DFT results

With rVV10, we obtain for a 2D form of ordered Hf0.25Zr0.5Ti0.25Te2 (P2/m) (2 layers) (remark: doubtful) a near-Fermi-level density of states (DOS, window half-width ≈ 0.2 eV) of 0.277 states/eV per atom.
Calculations on the (10-11) surface of AlB2-type MgB2 (P6/mmm) (10.6 Å film) with DFT-LDA yield a near-Fermi-level density of states (DOS, window half-width ≈ 0.2 eV) of 0.261 states/eV per atom.
Calculations on Pt2Ag (P-3m1) with optB86b-vdW yield a near-Fermi-level density of states (DOS, window half-width ≈ 0.2 eV) of 1.039 states/eV per atom and an avg. Fermi velocity v_F of 4.415 10⁵ m/s.
Calculations on a (110)-oriented La2PdGa surface (P4/mmm) (5.1 Å film) with DFT-LDA yield a near-Fermi-level density of states (DOS, window half-width ≈ 0.2 eV) of 1.175 states/eV per atom.